Calculated properties

Task: estimate the r²SCAN+rVV10 result for the band of the Hf-O stretch of O bonded to Hf and Zn (mixed with the motion of the slab's own bonds; one mode per cell) at the reacting site after the step Hf-O-H* + ZnEt2 → Hf-O-ZnEt* + C2H6 (earlier: HfCl4 binds at O-H and loses Cl as HCl, then H2O replaces the grafted group's Cl with OH, releasing HCl (three times)) on α-cristobalite SiO2(101) with 4.9 single silanols per nm² (1.6 nm² cell) (remark: such values missed their lab check in r2SCAN+rVV10; the product may have lower forms; less sure, as it couples to atoms that were held).
Answer: ν̃_harm 672 1/cm